- W3NbTa2C6 (Cm), neutral vacant W site (site 2 of 3), 24 atoms per supercell: r2SCAN DOS within ~0.4 eV of EF 0.373 states/eV per atom
- PdMgSrSi2 (I-4m2), substitutional Co on the Pd site, sublattice concentration 1/5: HSEsol DOS within ~0.4 eV of EF 0.267 states/eV per atom, spin polarization near the Fermi level -8.38 %, net spin magnetization integrated over the cell 2.088 μB, maximum local spin moment 2.129 μB
- 1T-VSe2 (P-3m1), Al substituting for V, 1 in 9: r²SCAN+D3(BJ) DOS within ~0.4 eV of EF 0.501 states/eV per atom, spin polarization near the Fermi level 65.25 %, net spin magnetization integrated over the cell 8.159 μB, maximum local spin moment 1.375 μB
- δ-Sb2Te, substitutional Lu on the Sb site (site 1 of 3), sublattice concentration 1/24: r²SCAN+D4 DOS within ~0.4 eV of EF 0.223 states/eV per atom
- CoRh5Mg2B2 (P4/mbm), neutral vacant Co site, 40 atoms per supercell: HSE06 DOS within ~0.4 eV of EF 0.275 states/eV per atom, spin polarization near the Fermi level -3.88 %, net spin magnetization integrated over the cell 9.533 μB, maximum local spin moment 2.508 μB
- Sn2CuPd5 (Pbam), neutral vacant Pd site (site 3 of 3), 32 atoms per supercell: HSE03 DOS within ~0.4 eV of EF 0.319 states/eV per atom
- B2 ruthenium aluminide, substitutional Pb on the Ru site, sublattice concentration 1/16: optB88-vdW DOS within ~0.4 eV of EF 0.626 states/eV per atom
- Nb2WMo4 (R3m): r²SCAN+rVV10 DOS within ~0.4 eV of EF 0.482 states/eV per atom